With HSE06 ΔSCF on r2SCAN+rVV10 geometries, we obtain for a surface Hf atom (bonded to 6 O, and to F of the adsorbate; 1.1 Å below the adsorbate-free surface's top heavy atom; Hf-O 1.97 to 2.62 Å, Hf-adsorbate F 2.16 Å) beside reacted hexafluorobutadiene (split into C4F4 (on Hf and O) and 2 × F (on Hf)) on bare monoclinic HfO2(001) (coverage 0.95 per nm²) (remark: its lab check passed, but had no case like this; the surface is metastable, as it has a lower form; its calibration, in a metal, may not carry over; other products may be lower; less sure for a transition metal in a compound) a Hf 4f7/2 binding energy (referenced to the vacuum level of the adsorbate-free surface, calibrated to one measured line) of 21.80 eV.
With PBEsol ΔSCF on r2SCAN+rVV10 geometries, we obtain for a Hf atom (in C2H7Cl2HfN2; bonded to 2 N and 2 Cl, and to 2 O of the surface) of the adsorbed product of the step O-HfCl3* + Me2NNH2 → O-HfCl2(NHNMe2)* + HCl (earlier: HfCl4 binds at O-H and loses Cl as HCl) on OH-terminated α-cristobalite SiO2(101) bearing 4.9 single Si–OH groups per square nanometer (coverage 0.61 per nm²) (remark: its lab check passed, but had no case like this; its calibration, in a metal, may not carry over; the product may have lower forms; less sure for a transition metal in a compound) a Hf 4f7/2 binding energy (referenced to the vacuum level of the adsorbate-free surface, calibrated to one measured line) of 21.96 eV.